amorphous indium gallium zinc oxide with an atomic ratio of In:Ga:Zn = 10:1:1, O atom (bonded to 1 In, 1 Ga and 1 Zn; 1.82 Å from the defect) at an O vacancy (charge +2; the missing O was bonded to 3 In and 1 Ga; nearest metals Ga at 2.0 Å, In at 2.3 Å, In at 2.4 Å, In at 2.9 Å and In at 3.5 Å) | HSE06 on r²SCAN geometries (remark: such values missed their lab check; a learned potential made the glass; includes a lasting rearrangement of the glass) | electric quadrupole coupling constant C_Q of the O-17 nucleus: 4.35 MHz
amorphous InGaO_x (In/Ga = 1/2), O atom (bonded to 2 In and 1 Ga at 1.76 to 2.15 Å), non-defective cell, melt-quench realization 4 | LAK on r²SCAN geometries (remark: such values missed their lab check; a learned potential made the glass) | electric quadrupole coupling constant C_Q of the O-17 nucleus: 4.42 MHz
amorphous indium gallium zinc oxide with an atomic ratio of In:Ga:Zn = 2:1:3, O atom (bonded to 2 In and 2 Zn; 3.30 Å from the defect) at interstitial H (charge +1; as a hydroxyl; nearest metals Ga at 2.5 Å, In at 2.5 Å, Ga at 2.8 Å, Zn at 2.9 Å and In at 2.9 Å) | r2SCAN (remark: such values missed their lab check; a learned potential made the glass) | electric quadrupole coupling constant C_Q of the O-17 nucleus: -2.68 MHz | EFG asymmetry parameter η: 0.21
a-InGaZnO4, O atom (bonded to 2 In, 1 Ga and 1 Zn; 2.39 Å from the defect) at an O vacancy (charge +2; the missing O was bonded to 1 In, 1 Ga and 2 Zn; nearest metals Zn at 2.2 Å, Zn at 2.4 Å, Ga at 2.5 Å, In at 2.6 Å and Ga at 3.5 Å) | HSE06 on r²SCAN geometries (remark: such values missed their lab check; a learned potential made the glass) | electric quadrupole coupling constant C_Q of the O-17 nucleus: -3.38 MHz
amorphous indium gallium zinc oxide with an atomic ratio of In:Ga:Zn = 1:2:1, O atom (bonded to 1 In, 1 Ga and 1 Zn; 3.05 Å from the defect) at an O vacancy holding one H (charge +1; as H on metal; the missing O was bonded to 2 In and 1 Ga; nearest metals Ga at 1.9 Å, In at 2.3 Å, In at 2.3 Å, Zn at 3.0 Å and In at 3.7 Å) | HSE06 on r²SCAN geometries (remark: such values missed their lab check; a learned potential made the glass) | electric quadrupole coupling constant C_Q of the O-17 nucleus: 5.65 MHz
amorphous InGaO_x (In/Ga = 3/1), O atom (bonded to 4 In at 2.09 to 2.25 Å) (the higher in coupling of 2 such), non-defective cell, melt-quench realization 8 | r²SCAN with semicore states (remark: such values missed their lab check; a learned potential made the glass) | electric quadrupole coupling constant C_Q of the O-17 nucleus: -1.60 MHz
amorphous GaZnO_x (Ga/Zn = 1/2), O atom (bonded to 2 Ga and 1 Zn; 2.82 Å from the defect) at an O vacancy holding two H (charge +2; as one H on metal and a hydroxyl; the missing O was bonded to 1 Ga and 3 Zn; nearest metals Zn at 1.7 Å, Zn at 2.0 Å, Zn at 2.9 Å, Ga at 3.0 Å and Zn at 3.1 Å) | LAK on r²SCAN geometries (remark: such values missed their lab check; a learned potential made the glass; includes a lasting rearrangement of the glass) | electric quadrupole coupling constant C_Q of the O-17 nucleus: 4.74 MHz
amorphous In-Zn oxide (In:Zn = 1:2), O atom (bonded to 1 In and 3 Zn; 3.11 Å from the defect) at interstitial H (charge -1; as a hydroxyl; nearest metals Zn at 2.3 Å, Zn at 2.4 Å, In at 2.8 Å, Zn at 3.0 Å and In at 3.0 Å) | r2SCAN (remark: such values missed their lab check; a learned potential made the glass; it may ionize in a larger cell; metals trap two of the electrons, and in HSE06 such forms are almost never as stable as charge +1) | electric quadrupole coupling constant C_Q of the O-17 nucleus: 2.03 MHz | EFG asymmetry parameter η: 0.77
amorphous In2O3, O atom (bonded to 3 In; to 4 In without the defect; 3.25 Å from the defect) at interstitial H (charge +1; as a hydroxyl; nearest metals In at 2.5 Å, In at 2.6 Å, In at 2.7 Å, In at 2.8 Å and In at 3.0 Å) | LAK on r²SCAN geometries (remark: such values missed their lab check; a learned potential made the glass) | electric quadrupole coupling constant C_Q of the O-17 nucleus: 2.53 MHz
amorphous indium gallium zinc oxide with an atomic ratio of In:Ga:Zn = 4:1:1, O atom (bonded to 3 In and 1 Zn; 3.43 Å from the defect) at an O vacancy holding one H (charge +1; as H on metal; the missing O was bonded to 3 In; nearest metals In at 2.1 Å, In at 2.2 Å, In at 2.2 Å, In at 3.0 Å and In at 3.5 Å) | HSE06 on r²SCAN geometries (remark: such values missed their lab check; a learned potential made the glass) | electric quadrupole coupling constant C_Q of the O-17 nucleus: -3.24 MHz
amorphous In-Ga-Zn oxide (In:Ga:Zn = 2:1:1), O atom (bonded to 1 In, 1 Ga and 1 Zn; 3.36 Å from the defect) at an O vacancy (charge 0; the missing O was bonded to 1 In and 2 Ga; nearest metals In at 1.6 Å, Ga at 1.7 Å, Ga at 2.2 Å, Zn at 3.4 Å and Zn at 3.5 Å) | r2SCAN (remark: such values missed their lab check; a learned potential made the glass) | electric quadrupole coupling constant C_Q of the O-17 nucleus: 5.93 MHz | EFG asymmetry parameter η: 0.18
amorphous InGaO_x (In/Ga = 2/1), O atom (bonded to 3 Ga; 2.65 Å from the defect) at an O vacancy holding two H (charge 0; as two H on metals; the missing O was bonded to 2 In and 2 Ga; nearest metals Ga at 2.0 Å, Ga at 2.0 Å, In at 2.6 Å, In at 2.6 Å and Ga at 3.5 Å) | HSE06 on r²SCAN geometries (remark: such values missed their lab check; a learned potential made the glass) | electric quadrupole coupling constant C_Q of the O-17 nucleus: 4.84 MHz